Simulation summary

| Formula | Symmetry | System | Method | Remark | Result |
|---|---|---|---|---|---|
| triclinic Ba2Al3 intermetallic | No. 2 | - | r2SCAN+SOC | - | density of states within about 0.4 eV of the Fermi level 0.553 states/eV per atom |
| tetragonal Ba4Mg5La intermetallic | No. 123 | (1 1 0) surface, 5.9 Å thick film | r²SCAN | - | work function 2.6 eV |
| SnGe4S2Te3 | Cm | neutral Te vacancy (site 1 of 3), 30-atom cell, from the pure elements | AM05 | - | formation energy 1.8 eV |
| monoclinic RuBiO4 (ruthenium bismuth oxide) | No. 14 | (0 0 1) surface, 11.0 Å thick film | DFT-LDA | doubtful: it includes the strain energy of another functional's geometry | surface energy 1.0 J/m2 |
| La3Ta2N6 | I4/mmm | - | HSE | - | density of states within about 0.4 eV of the Fermi level 0.148 states/eV per atom |
| BaNi3P2 | C2/m | - | r2SCAN+rVV10 | - | formation energy -0.7 eV/atom |
| tetragonal VPt12Au3 intermetallic | No. 123 | neutral Pt monovacancy (site 1 of 5), 32-atom supercell, referenced to the pure elements | r²SCAN | - | formation energy 1.3 eV |
| rhombohedral Ba2SrCr2O8 (barium strontium chromium oxide) | No. 160 | - | GGA-PBEsol | - | density of states within about 0.4 eV of the Fermi level 0.391 states/eV per atom; spin polarisation near the Fermi level 97.89 %; largest spin moment on one atom 0.792 μB |
| orthorhombic CaMg4Rh intermetallic | No. 51 | Cd-on-Mg substitution (6-fold site), 1 of 16 replaced | r2SCAN-L | doubtful: it includes the strain energy of another functional's geometry | substitution energy 0.0 eV |
| CdZn6O7 | C2 | - | MACE-MPA-0+D3(BJ) (machine-learned potential) | - | shear modulus (Hill average) 34.59 GPa; Young's modulus (Hill average) 95.23 GPa; Poisson's ratio (Hill average) 0.377 |
| rhombohedral Ir4As4TeSe3 | No. 146 | - | SCAN0 | - | median energy of the optical transitions 5.509 eV |
| orthorhombic CsRbMgSn intermetallic | No. 38 | - | HSE | - | theoretical widest gap near the Fermi level 0.521 eV; theoretical gap between filled and empty levels 0.521 eV |
| tetragonal Cs2TeCl4I2 | No. 139 | - | DD-r2SCANH | - | theoretical widest gap near the Fermi level 3.383 eV; theoretical gap between filled and empty levels 3.383 eV |
| cubic TiCoNiGa intermetallic | No. 216 | (1 1 0) surface, 6.1 Å thick film | MACE-MPA-0 (machine-learned potential) | - | surface energy 1.7 J/m2 |
| hexagonal ScCu5 intermetallic | No. 191 | Pd-on-Cu substitution (6-fold site), doped with 3.33% palladium | r²SCAN | - | lattice constant a 4.839 Å; lattice constant c 4.078 Å; mean distance from the doped site to its 6 nearest neighbours 2.528 Å; change in volume per atom 0.815 % |
| cubic RhCoAl2 intermetallic | No. 225 | - | WC | - | density of states within about 0.2 eV of the Fermi level 0.400 states/eV per atom; mean Fermi velocity 3.787 10⁵ m/s |
| trigonal HfPt3Se5Te3 | No. 156 | S-on-Te substitution (site 2 of 3), 1 of 9 replaced | r2SCAN+D3(BJ) | - | substitution energy -1.4 eV |
| Ba2Si | P31m | Ga substituting for Si (3-fold site), 1 in 9 | HISS | - | net spin moment of the cell 1 μB; largest spin moment on one atom 0.386 μB |
| orthorhombic ScHfZr2 intermetallic | No. 62 | Ti-on-Zr substitution (site 2 of 2), 1 of 16 replaced | r2SCAN+rVV10+SOC | - | density of states within about 0.4 eV of the Fermi level 0.941 states/eV per atom |
| tetragonal Mg4ScRh5 intermetallic | No. 123 | - | HSE | - | density of states within about 0.4 eV of the Fermi level 0.339 states/eV per atom |
| tetragonal silver gallium sulfide | - | Ni-on-Ag substitution, 1 of 8 replaced | GGA-PBEsol | - | net spin moment of the cell 1 μB; largest spin moment on one atom 0.712 μB |
| phi-AgIn2 | No. 140 | vanadium-on-In substitution, 1 of 16 replaced | GGA-PBEsol | - | density of states within about 0.4 eV of the Fermi level 0.460 states/eV per atom; spin polarisation near the Fermi level 14.52 %; net spin moment of the cell 3.005 μB; largest spin moment on one atom 2.732 μB |
| ullmannite-type IrBiSe | - | - | GGA-PBEsol | - | volume 21 Å³/atom |
| hexagonal Nb2Co3Ge (niobium cobalt germanide) | No. 194 | (10-10) surface, 4.2 Å thick film | r²SCAN | - | density of states within about 0.2 eV of the Fermi level 1.095 states/eV per atom |